DFT results

the cleavage of the Si–O bond by HCl in water for the SiF3-OSiH3 cluster model of SiO2 (3 additional explicit water molecules, 1 M preassociated etchant, associative pathway) was studied in LC-ωPBE-D3(BJ)/SMD//B3LYP-D4 (remark: this method missed its lab check), where its Gibbs free energy change for forming the third intermediate (adduct) from the isolated reactants at 25 °C equals 44.3 kJ mol⁻¹, its G_TS4 − ΣG(isolated reactants) at 25 °C (cleavage of the Si–O bond and transfer of H) equals 76.5 kJ mol⁻¹ and its Gibbs free energy of the product complex relative to the separated reactants at 25 °C equals 50.4 kJ mol⁻¹. aqueous Si-N bond rupture in the Si(OSiH3)(NH2)2-NHSiH3 cluster model of Si oxynitride with H3PO4 as the etching species (3 added explicit waters, c(etchant) = 1 mol/L, along the associative path) was studied in ωB97M-V/C-PCM//B3LYP-D4 (remark: this method missed its lab check), where its Gibbs free energy change for forming the third intermediate (adduct) from the isolated reactants at 25 °C equals -34.5 kJ mol⁻¹, its ΔG(TS4) vs. separated reactants (H transfer, 25 °C) equals 9.2 kJ mol⁻¹, its free energy of the adduct INT4 relative to the isolated reactants at 25 °C equals -41.8 kJ mol⁻¹, its relative free energy ΔG of the Si–N bond-breaking transition state TS5 at 25 °C (separated reactants taken as zero) equals -11.5 kJ mol⁻¹ and its Gibbs free energy of the product complex relative to the separated reactants at 25 °C equals -26.5 kJ mol⁻¹.